Calculated properties

Calculations on hexagonal TaRhSn in #194 with r²SCAN yield a density ρ of 12.99 g/cm³, a decomposition energy (negative if stable) of 231 meV/atom, an energy of cohesion of 5.84 eV atom⁻¹ and a N(EF) of 0.60 per eV per atom. Calculations on tetragonal CuMnCrO4 in #91 with r2SCAN+U yield a density ρ of 5.41 g/cm³. When MnF3 (triclinic, distorted rhombohedral, P-1) is measured, the density is 3.66 g/cm³ (powder, X-ray diffraction). With r2SCAN+U, we obtain for MnF3 in P312 a density ρ of 3.90 g/cm³ and a decomposition energy (negative if stable) of 34 meV/atom. Calculations on tetragonal K2PdBr4Cl2 in #139 with r2SCAN+rVV10 yield a density ρ of 3.81 g/cm³, a decomposition energy (negative if stable) of 4 meV/atom and an energy of cohesion of 2.87 eV atom⁻¹. With r2SCAN+U, we obtain for orthorhombic SrGdMoO4 in #36 a density ρ of 6.76 g/cm³ and a decomposition energy (negative if stable) of 100 meV/atom. Calculations on tetragonal Bi4TaO8Cl in #123 with r²SCAN yield a density ρ of 9.26 g/cm³, a decomposition energy (negative if stable) of 67 meV/atom and an energy of cohesion of 4.70 eV atom⁻¹. With r2SCAN+U, we obtain for MnPdF6 in R-3 a density ρ of 4.55 g/cm³ and a decomposition energy (negative if stable) of -12 meV/atom. With r2SCAN+rVV10, we obtain for trigonal CaMg4ZnP4 in #156 a density ρ of 2.75 g/cm³, a decomposition energy (negative if stable) of 29 meV/atom and an energy of cohesion of 3.42 eV atom⁻¹. Calculations on tetragonal Ba2AgTeO6 in #139 with r²SCAN yield a density ρ of 6.87 g/cm³ and an energy of cohesion of 4.50 eV atom⁻¹. Calculations on tetragonal Ba2Ti3V2O9 in #123 with GGA-PBE yield a density ρ of 5.71 g/cm³, a decomposition energy (negative if stable) of 18 meV/atom, an energy of cohesion of 6.42 eV atom⁻¹ and a N(EF) of 0.23 per eV per atom. With r²SCAN, we obtain for tetragonal CsCu2F7 in #123 a density ρ of 4.47 g/cm³, a decomposition energy (negative if stable) of 18 meV/atom and an energy of cohesion of 3.43 eV atom⁻¹. Calculations on monoclinic Cr2F5 (chromium(II,III) fluoride) in #12 with r2SCAN+U yield a density ρ of 3.31 g/cm³ and a decomposition energy (negative if stable) of 48 meV/atom.